DFT results

At the r²SCAN level, a (110)-oriented surface of tetragonal Ga2MoTi5H2 (P4/mmm) shows a surface energy γ of 1.9 J/m2.
At the r²SCAN+rVV10 level, monoclinic AlTlSe3 (Cc) shows a net magnetization of 0.0 μB/atom.
According to r²SCAN+rVV10, SiC2 (Pbam) has a ΔHf of 0.0 eV per atom.
At the r²SCAN+rVV10 level, tetragonal PtBe3Te4 (P4_2/mmc) shows a net magnetization of 0.0 μB/atom.